First-principles data

| Compound | System | Theory | Maximum bond angle θ(O-Rh-O) [degrees] |
|---|---|---|---|
| gaseous Rh(NH2)(OAc)2 | name: bis(acetato)(amido)rhodium | ωB97X-D3(BJ) | 170 |